At the DFT (r2SCAN) level, an O atom (bonded to 1 In, 1 Ga and 2 Zn; 3.37 Å from the defect) at an O vacancy holding one H (charge -1; as H on metal; the missing O was bonded to 1 In, 1 Ga and 2 Zn; nearest metals Zn at 1.7 Å, Zn at 1.8 Å, Ga at 1.8 Å, In at 2.6 Å and Zn at 3.3 Å) in InGaZnO4 quenched into the amorphous state at 270 K ps⁻¹ (remark: such values missed their lab check; a learned potential made the glass; it may ionize in a larger cell; metals trap two of the electrons, and in HSE06 such forms are almost never as stable as charge +1) shows a ¹⁷O quadrupolar coupling constant C_Q of 3.33 MHz and an EFG tensor asymmetry of 0.44.